| compound | space group | system | functional | remark | result |
|---|---|---|---|---|---|
| bare (111)-oriented platinum surface | - | surface Pt atom (bonded to 9 Pt, and to N of the adsorbate; 0.2 Å above the adsorbate-free surface's top heavy atom) beside intact adsorbed pyridine, coverage 0.94 per nm² | r2SCAN ΔSCF on r2SCAN+rVV10 geometries | its lab check passed, but had no case like this | Pt 4f7/2 BE (vs. EF, one-point calibration to experiment) 71.19 eV; Pt 4f7/2 BE shift from the substrate signal 0.13 eV; initial-state term of ΔEB(Pt 4f7/2) relative to the substrate line -0.06 eV; Pt 4f7/2 core-level shift from the substrate line (final-state part only) 0.19 eV |
| entrance-channel complex of the gas-phase Hf(NH2)3I + NH3 → Hf(NH2)4 + HI protolysis | - | singlet | ωB97X-D3(BJ) | - | d(Hf–I) for the bond broken by the reaction 2.78 Å; Mayer bond order of the Hf–I bond broken in the reaction 0.85; d(H–N) for the bond broken by the reaction 1.02 Å; Mayer bond order of the H–N bond broken in the reaction 0.97; separation of the hafnium and nitrogen atoms between which the reaction forms a bond 2.46 Å; Mayer bond order of the Hf–N bond formed in the reaction 0.30 |
| bare Cu(111) facet | - | reaction AlMe* → Al* + Me* (further dissociation; following AlMe3 → AlMe2* + Me* and then AlMe2* → AlMe* + Me*; the grafted Al is bonded to three Cu of the surface), 0.88 nm² cell | r2SCAN+rVV10 | - | zero-point energy correction to the activation energy -0.04 eV; zero-point energy correction to the reaction energy -0.03 eV |
| V_O + 2 F near the m-HfO2(001)/a-SiO2 interface | - | 0.8 Å into the monoclinic HfO2 from interface 2 | r2SCAN | one site in one model; not checked against measurements | binding energy (positive if bound) relative to 2 separate atoms of interstitial F 3.4 Å into the monoclinic HfO2 (Fermi level at the CBM of monoclinic HfO2) 3.13 eV |
| gaseous Zn(CH2SiMe3)Cl | - | name: chloro(trimethylsilylmethyl)zinc | G0W0@ωB97X-D3(BJ)//ωB97X-D3(BJ) | - | ionization energy of occupied level 1, counted from the highest, degenerate levels grouped 10.1 eV |
| initially bare monoclinic WO3(001), after adsorbing 1.8 HF per nm² | - | 1.08 nm² cell | r2SCAN+rVV10 | - | vacuum level shift relative to the unmodified surface, referenced to the electrostatic potential deep in the slab 0.10 eV |
| amorphous SiO2 with 4.1 OH per nm² | - | reaction O-H* + O-PCl2* → (O)2PCl* + HCl (later ligand exchange; following O-H* + PCl3 → O-PCl2* + HCl; the grafted P is bonded to one O of the surface), 1.45 nm² cell | r2SCAN+rVV10 | not checked against measurements; one patch of a glass that a learned potential made | reaction energy to the separated products 0.38 eV; energy change of reaction to the separated products at the most favorable site identified 0.32 eV; pre-desorption reaction energy (to adsorbed products) 0.02 eV; energy needed to release the adsorbed product into the gas phase 0.36 eV |
| cubic AlRu | Pm-3m, no. 221 | Sb_{Al} center, rich limits set by the pure elements or spontaneous vacancies, ignoring other compounds | RPBE on r2SCAN geometries | not checked against measurements | dissolution energy of Sb from bulk Sb (Ru-rich) -0.19 eV; dissolution energy of Sb from bulk Sb (Al-rich) 1.07 eV |
| Si2H6* + Cl* → SiH3SiH2* + HCl* on CoSi2(111) (Si termination, precovered with 9.0 Cl per nm²) | - | 1.12 nm² cell | r2SCAN+rVV10//rev-vdW-DF2 | the same calculation in rev-vdW-DF2 missed its lab check on clean surfaces' barriers; the barrier may be too high, as the path starts above the reactants' lowest state; the surface itself rearranges; the layer rearranges into a higher form than its reference, and a lower one may exist; may include a further rebuilding of the surface; it binds differently on the clean surface | transition-state destabilisation relative to the clean surface, both energies referenced to the gas (positive = less stable) 2.76 eV |
| hydroxylated MgO(111), with 13.1 bridging OH per nm² | - | Mo atom (bonded to 2 O and 2 Cl, and to O of the surface) of intact adsorbed MoO2Cl2, coverage 1.09 per nm² | r2SCAN ΔSCF on r2SCAN+rVV10 geometries | its lab check passed, but had no case like this; its calibration, in a metal, may not carry over; a bond of the surface opens; less sure, as electrons probably drifted into a level that the hole pulls down; functionals disagree widely; less sure for a transition metal in a compound | Mo 3d5/2 BE (vs. E_vac of the adsorbate-free surface, one-point calibration to experiment) 235.19 eV |
| clean m-ZrO2(-111) | - | Co atom (bonded to 7 C, and to Zr of the surface) of intact adsorbed CoCp(CO)2, coverage 0.75 per nm² | r2SCAN ΔSCF on r2SCAN+rVV10 geometries | its lab check passed, but had no case like this; its calibration, in a metal, may not carry over; less sure, as electrons probably drifted into a level that the hole pulls down; less sure for a transition metal in a compound | Co 2p3/2 BE (vs. E_vac of the adsorbate-free surface, one-point calibration to experiment) 785.13 eV |
| equilibrium [Au(C2H8NO)(OH)(H2O)2]³⁺ ⇌ [Au(C2H6NO)(H2O)2]²⁺ + H2O + H⁺ in aqueous solution | - | ligand, in any protonation state: ethanolamine | PBE0-D3(BJ)/SMD//B3LYP-D4 with no outer waters and a literature proton hydration energy | the same calculation in ωB97M-V/SMD missed its lab check; the method's mean absolute error on like measurements is 4.1 log units; a structure keeps a stray imaginary mode | pK_a at 25 °C -11.5 |